NbCr₂Se₆, neutral Se vacancy (V_{Se}) (next to 1 Cr and 2 Nb) in a sheet, 27 atoms per supercell
functional: DFT (LDA)
remark: doubtful
E_vac − E_F: 5.5 eV

Mg2PtPd3 [Cmmm], (010) surface, 18.2 Å film
functional: optPBE-vdW
E_vac − E_F: 4.6 eV

TaSn, (001) thin film, ~11 Å thick, outermost Sn replaced by Pb
functional: rev-vdW-DF2
E_vac − E_F: 4.2 eV

(110) Sc₄Ru₃Si surface [P4/mmm, tetragonal], thickness t = 11.4 Å
functional: r²SCAN+SOC
E_vac − E_F: 4.1 eV

(100) YScAg₄ surface [Cmmm, orthorhombic], thickness t = 5.1 Å
functional: HISS
E_vac − E_F: 3.5 eV

(112̄0) Cu₃Al₄ surface [R3̄m, rhombohedral], thickness t = 7.0 Å
functional: r²SCAN+D3(BJ)
E_vac − E_F: 4.4 eV

La4Pd2Ag5 [P2/m], (100) surface, 14.8 Å film
functional: r²SCAN+SOC
E_vac − E_F: 3.5 eV

(100) MnCr₂WO₈ surface [Cmmm, orthorhombic], thickness t = 9.5 Å
functional: hybrid DFT (HSE06)
remark: not the ground state
E_vac − E_F: 6.1 eV

NiAu₂In, (100) thin film, ~8 Å thick ({110} of the parent tetragonal lattice), outermost In replaced by Al
functional: hybrid DFT (HSE06)
remark: doubtful
E_vac − E_F: 4.7 eV

Sr2Ni3 [P-3m1], (10-10) surface, 14.0 Å film
functional: SG4
E_vac − E_F: 2.8 eV

Ca2YGa6, (10-10) film, about 13 Å thick ({11-20} on the underlying hexagonal axes), with Sr for the outermost Ca
functional: DFT-PBEsol
E_vac − E_F: 3.7 eV

(112̄0) SrPdGa₂ surface [R3̄m, rhombohedral], thickness t = 10.8 Å
functional: HLE17
E_vac − E_F: 4.0 eV